crystal; symmetry; case; method; remark; result
cubic BN (boron nitride); F-43m, cubic; Y-on-B substitution (Y_{B}), uncharged; HSE06; from a small supercell, whose images affect the defect strongly; "yttrium–nitrogen distance for the 4 closest nitrogen neighbors 1.96 Å; Y–N stretching force constant for the 4 nearest N neighbors 27.8 eV/Å²"
α-quartz silica; -; Cd-on-Si substitution (Cd_{Si}), ground-state structure at each charge state q; HSEsol; not checked against measurements; "relaxation volume in charge state -2 with the Fermi level at the valence band maximum 22.3 Å3; V_rel (q = -2, E_F = CBM) -11.1 Å3; dE_f/dε_∥ ((001) biaxial strain, tension positive, charge state -2, E_F = E_VBM) -100 meV/%; lowest slope of formation energy vs. tensile strain among defect orientations, uniaxial stress along [100], charge -2, Fermi level at the valence band maximum -67 meV/%; upper limit over orientations of the formation energy vs. tensile strain slope, uniaxial stress along [100], charge -2, Fermi energy at the valence band edge 1 meV/%"
In-Ga-Zn oxide (amorphous, 2:3:1 metal atomic ratio); -; "Ga atom (neighbours O at 1.84, 1.90 and 1.91 Å; H at 1.53 Å; nearest metal Ga at 2.87 Å; 1.53 Å from the defect) at an O vacancy holding one H (charge -1; as H on metal; the missing O was bonded to 1 In, 2 Ga and 1 Zn; nearest metals Zn at 1.5 Å, Ga at 1.8 Å, Ga at 2.1 Å, Zn at 2.6 Å and In at 3.6 Å)"; r2SCAN ΔSCF; "not checked against measurements; a learned potential made the glass; metals trap two of the electrons, and in HSE06 such forms are almost never as stable as charge +1; without the cell's charged background, about 0.2 eV higher per unit of positive charge"; Ga 2p BE shift vs. mean Ga BE of the defect-free film -0.02 eV
clean TiN(100); -; "tricarbonyl(trimethylenemethane)ruthenium adsorbed on a full inhibitor layer of pyridine (bound by pyridine → C5H4N* + ½ H2; 4.5 per nm²), less one molecule per cell,, 1.78 nm² supercell"; rev-vdW-DF2//r2SCAN+rVV10; not checked against measurements; molecular adsorption energy (negative if bound) -0.39 eV
reaction Ir(EtCp)(chd)* → Ir(cyclo[CH2CHCHCHCHCH])(EtCp)* + H* on Ir(111); -; chd: 1,3-cyclohexadiene; RPBE//rev-vdW-DF2; -; E_TS − E(gas-phase reactant) 0.61 eV
the gas-phase dissociative ionization e⁻ + V(NEtMe)2 → V(NEtMe)⁺ (rearranged) + NEtMe + 2 e⁻; -; -; PBE0-D3(BJ)//ωB97X-D3(BJ); not checked against measurements; E_th (thermochemical, 0 K) 8.94 eV
gaseous ZrCl3(Me-amd); -; name: trichloro(N,N'-dimethylacetamidinato)zirconium; ωB97X-D3(BJ); -; zero-point energy E_ZP 3.702 eV
B-niobium(V) oxide; C2/c, monoclinic; C-on-O substitution (C_{O}), 8f Wyckoff site, 2 Nb neighbours, mean distance 1.94 Å; r2SCAN with HSE06 band edges; such peaks were too low in GaN; emission peak energy for radiative hole capture in charge state -2 1.91 eV